Computed values

Calculations on ZnCd2C3N6 (C2/m) ((010) biaxial strain, ε_∥ = +2%, ε_⊥ = 0) with r2SCAN yield a mean distance to the nearest neighbour of 1.507 Å, a shortest distance from Cd to its first shell of neighbours of 2.390 Å and a longest distance from Cd to its first shell of neighbours of 2.421 Å. With PET-OMAD-S (machine-learned potential), we obtain for the thallium gallium aluminum nitride Tl2Ga2AlN5 (R3m) a bulk modulus of 144 GPa.